formula & space group & functional & m$_e$* [m0] & lab value \\
\hline
Rb$_2$NdPuO$_6$ & Fm$\bar{3}$m & DFT-r2SCAN & 11.00 & - \\
BaBiBSe4 & C2/m & r²SCAN+rVV10 & 0.59 & - \\
PbS & I4/mmm & r²SCAN+rVV10 & 0.29 & PbS (halite, Fm-3m): electron mass 0.16 m_e (density-of-states) \\
Ag$_2$BeSiSe$_4$ & I$\bar{4}$ & DFT-r2SCAN & 0.18 & - \\
NiPaIrO6 & P42nm & r²SCAN+U & 6.20 & - \\
Tl$_2$U$_3$O$_8$(TeO$_3$)$_2$ & P$\bar{1}$ & DFT-r2SCAN & 39.00 & - \\
K$_2$RbP & Fm$\bar{3}$m & r²SCAN+rVV10 & 0.21 & - \\
Ge4Te3S & P2/c & r²SCAN+rVV10 & 0.14 & - \\
Mg$_4$TeSe$_3$ & R3m & r²SCAN+rVV10 & 0.22 & - \\
C$_{10}$H$_{10}$N$_2$O$_2$ & P2$_1$/c & r²SCAN+rVV10 & 7.80 & - \\
Li3Sc2USe6 & C2/m & DFT-r2SCAN & 0.55 & - \\
C$_{14}$H$_{17}$NO$_2$ & P2$_1$ & r²SCAN+rVV10 & 5.60 & - \\